Computed values

* Si(100)-(2×1), with one Cl on each dimer atom, etch step (*Si)2(*SiCl)Si• + CH2F2(g) → (*Si)2(*SiCl)SiF + CH2F(g) (the dangling bond taking F from CH2F2), 1.18 nm² cell: r2SCAN+rVV10 ZPE(TS) − ZPE(adsorbed reactant) -0.07 eV, ΔZPE (separated reactants → TS) -0.05 eV, vibrational zero-point correction to ΔE_ads of the unreacted molecule 0.02 eV, zero-point contribution to ΔE_rxn from separated reactants to separated products -0.15 eV
* amorphous SiO2 with an OH coverage of 4.1 nm⁻², etch step (*O)3Si(OH) + HF(g) → (*O)3SiF + H2O(g) (HF replacing OH, with a neighbouring group of the surface as the proton's relay), Si site with initial Si–O bond lengths of 1.60, 1.63, 1.64 and 1.64 Å, cell area 1.45 nm²: r2SCAN+rVV10 (remark: one patch of a glass that a learned potential made; one site of one small amorphous model; the surface is metastable, as it has a lower form) zero-point vibrational energy correction to the barrier from the adsorbed state 0.01 eV, ΔZPE of the transition state relative to the separated reactants 0.10 eV, change in zero-point energy on adsorption, before reaction 0.09 eV, zero-point vibrational energy correction to the overall reaction energy, separated reactants to separated products 0.00 eV